Within DFT (r2SCAN), an O atom (bonded to 1 In, 1 Ga and 2 Zn; 1.86 Å from the defect) at interstitial H (charge +1; as a hydroxyl; nearest metals In at 2.6 Å, In at 2.6 Å, In at 2.6 Å, Zn at 2.7 Å and Zn at 3.0 Å) in amorphous InGaZnO4 (cooled at 3 K/ps) (remark: not checked against measurements; a learned potential made the glass; without the cell's charged background, about 0.2 eV higher per unit of positive charge; with the core hole its sign may differ) is found to have an initial-state ΔBE(O 1s) vs. the O mean in the defect-free film of -0.01 eV and a ΔE$_B$(O 1s, initial state) with respect to the same site in the defect-free cell of 0.13 eV. Within CCSD(T)//ωB97X-D3(BJ), the gas-phase dissociative ionization e⁻ + AsCl2(OtBu) → AsCl2⁺ + OtBu + 2 e⁻ (remark: not checked against measurements) is found to have a reaction threshold energy from thermochemistry at 0 K of 11.86 eV. Pt on Se's site in free-standing monolayer InSe was studied in dielectric-dependent range-separated hybrid r²SCAN, where its stable charge state at midgap Fermi level equals 0.00 e, its most positive thermodynamically stable charge equals 0.00 e and its most negative stable charge state equals -1 e. a regular Si-Si bond with added H and F near the interface of Si4O5N2 on Si(001) (1.0 Å into the Si from interface 1) was studied in hybrid DFT (HSE06) (remark: one site in one model; its rebonding leaves an atom further out short of a bond; the defect moves or rebonds away from this site; this method missed its lab check), where its a$_{iso}$ (29Si, atom with the most spin, q = +1) equals -106.2 MHz.